| crystal | symmetry | system | method | remark | result | experimental value |
|---|---|---|---|---|---|---|
| NaAgSiF6 | Pnma | - | r2SCAN | - | density 3.63 g cm⁻³; energy relative to competing phases 46 meV atom⁻¹; cohesive energy 4.40 eV atom⁻¹ | - |
| C1 Cu2 | Cmmm, #65 | - | r2SCAN | - | magnetic moment 0.00 μ_B/atom | - |
| TiWN3 | P4/nmm | - | r2SCAN | - | magnetic moment 0.00 μ_B/atom | - |
| Bi2 S5 | P6<sub>3</sub>/mmc, #194 | - | r²SCAN+rVV10 | - | ΔE<sub>f</sub> -0.06 eV atom⁻¹ | - |
| Au2 Bi1 Si3 | P-4m2, #115 | - | PET-MAD, harmonic, on a structure that the potential relaxed and DFT didn't | - | minimum optical mode frequency at Γ from a machine-learning force field (MLFF, imaginary modes negative) 48 cm^-1; ML-potential frequency of the top Gamma-point phonon excluding the LO shift 468 cm^-1; lowest phonon frequency at cell-doubling wavevectors from a machine-learning potential (negative if imaginary) 27 cm^-1; imaginary soft-mode frequency from an ML potential (most negative value, 0 if none) -18 cm^-1; maximum phonon frequency (machine-learning potential) 470 cm^-1 | - |
| Fe2 O4 Pb1 | P1, #1 | - | HSE06 | - | magnetic moment 0.00 μ_B/atom | - |
| Be1 Co2 Ti1 | Fm-3m, #225 | - | r2SCAN | - | ΔE<sub>f</sub> -0.35 eV atom⁻¹ | - |
| Al1 Mo1 Nb1 O7 | P2<sub>1</sub>3, #198 | spin polarization neglected | r²SCAN+rVV10 | - | density 3.22 g cm⁻³; cohesive energy 6.30 eV atom⁻¹ | - |
| SrO<sub>2</sub> (strontium peroxide) | P4<sub>3</sub>32, #212 | - | r2SCAN | - | density 2.74 g cm⁻³; cohesive energy 4.21 eV atom⁻¹ | SrO2 (I4/mmm): density = 4.78 g/cm³ |
| Co1 Mg11 Mo12 O48 | C2, #5 | - | r²SCAN+U | the magnetic order is undecided | magnetic moment 0.04 μ_B/atom | - |
| BaPbO<sub>3</sub> (barium metaplumbate) | Imma, #74 | - | HSE06 with spin-orbit coupling | - | bandgap calculated using HSE06 with SOC 0.48 eV; E<sub>inv</sub> (HSE06, negative for inverted bands) 1.22 eV | - |
| Bi1 Nb1 O6 Re1 | Pc, #7 | - | HSE06 | - | calculated minimum direct band gap 1.99 eV; density 7.82 g cm⁻³; energy relative to competing phases 136 meV atom⁻¹ | - |
| Li1 Ni8 Si2 | Immm, #71 | - | r2SCAN | the magnetic order is undecided | magnetic moment 0.02 μ_B/atom | - |
| Mn<sub>2</sub>N (dimanganese nitride) | P4<sub>2</sub>/mnm, #136 | - | r2SCAN | - | maximum local moment m<sub>max</sub> 3.24 μ_B; spontaneous magnetization 0.00 T; absolute value of the spin polarization at E<sub>F</sub> 0.00 %; magnetic energy difference ΔE = E<sub>other</sub> − E<sub>FM</sub> (lowest-energy other order) -243.6 meV per magnetic atom | Mn2N (orthorhombic, Pbcn): ordered moment = 1.6 μB (for Mn, 120 K) |
| B1 Hf4 Ni1 | P-6, #174 | - | r2SCAN | - | density 12.72 g cm⁻³; energy relative to competing phases 204 meV atom⁻¹; cohesive energy 6.28 eV atom⁻¹; N(E<sub>F</sub>) 0.97 per eV per atom | - |
| Co1 Fe4 Nb2 Zr1 | R3m, #160 | compare: mixture | PBEsol | - | PBEsol equilibrium volume 13.24 Å^3/atom; PBEsol formation energy -0.178 eV atom⁻¹; largest atomic magnetic moment calculated with the PBEsol functional 1.33 μ_B | - |